formula  symmetry  method  G [GPa]  E-modulus [GPa]
MgFe₂O(PO₄)₂  Pnma  r2SCAN+U  45  114
Hf₃Nb₃N  Fd3̄m  r2SCAN  61  162
Zn8RhTi7N16  P1  r2SCAN  53  145
Hf7Te  Fm-3m  r2SCAN  50  130
Mg₂Ag₅Sn  Pbam  r2SCAN  24  65
LiSrAgSiS4  I-4  r2SCAN  23  60
P₄O₃S₆  P2₁/m  r2SCAN+rVV10  8  20
Ni₂BeSi  Fm3̄m  r2SCAN  80  215
calcium magnesium oxide  Pmmn  r2SCAN+rVV10  95  232
Y₂GaSi  P2₁/m  r2SCAN  62  148
La₂NiO₄  Cmce  r2SCAN  69  178
Cu₂BeGeSe₄  I4̄2m  r2SCAN+rVV10  35  90
PtZn15Sn16Sb16P16  P1  r2SCAN+rVV10  32  83
Sc₃SiTe₂  I4/mmm  r2SCAN  39  97
Heusler Ni2TiGa  Fm-3m  r2SCAN  57  154
Y₄ThN₅  C2/m  r2SCAN  114  279